[PBEsol] PbGe [F-43m, cubic], Al_Pb, with 6.25% aluminum: length of lattice vector a = 6.264 Å, average bond length at the dopant site (4 nearest neighbors) = 2.519 Å, ΔV/V (per-atom volumes) = -2.095 %
[r2SCAN] Ir3ThB2 [P6/mmm, hexagonal], Fe_Ir, 1 in every 18 substituted: length of lattice vector a = 5.453 Å, c = 3.219 Å, average bond length at the dopant site (4 nearest neighbors) = 2.183 Å, ΔV/V (per-atom volumes) = -0.885 %
[r2SCAN] defect chalcopyrite cadmium gallium selenide: length of lattice vector a = 5.814 Å, c = 10.81 Å; vs experiment: a = 5.743, c = 10.73 Å (defect chalcopyrite, 298 K)
[PBEsol] ordered Sn0.2Si0.8 [R3m, rhombohedral], Al_Si (site 8 of 8), 1 in every 32 substituted: length of lattice vector a = 3.990 Å, c = 49.45 Å, average bond length at the dopant site (4 nearest neighbors) = 2.439 Å, ΔV/V (per-atom volumes) = 0.425 %
[PBEsol] Ga4NPAs2 [I-4, tetragonal], C_N, 1 in every 4 substituted: length of lattice vector a = 5.315 Å, c = 10.57 Å, average bond length at the dopant site (4 nearest neighbors) = 1.986 Å, ΔV/V (per-atom volumes) = 0.350 %
[PBEsol] IrLaKO4 [I4mm, tetragonal], N_O (next to 1 Ir), with 5% nitrogen: length of lattice vector a = 3.906 Å, c = 12.53 Å, average nearest-neighbor distance at the doped site = 1.946 Å, ΔV/V (per-atom volumes) = 0.123 %
[PBE] ordered Ti0.5Zr0.5O2 [Cmmm, orthorhombic]: length of lattice vector a = 6.778 Å, lattice constant b = 6.707 Å, c = 3.131 Å, calculated density = 4.739 g/cc, mean nearest-neighbor separation = 2.006 Å, Zr–neighbour distance averaged over the 6 closest atoms = 2.099 Å; vs experiment: Ti0.5Zr0.5O2 (orthorhombic, Pbcn): density = 5.15 g/cm³ (theoretical density from unit cell)
[r2SCAN] GaAg3 [R-3m, rhombohedral]: length of lattice vector a = 5.774 Å, c = 7.034 Å, calculated density = 9.647 g/cc, mean nearest-neighbor separation = 2.877 Å, Ga–neighbour distance averaged over the 12 closest atoms = 2.882 Å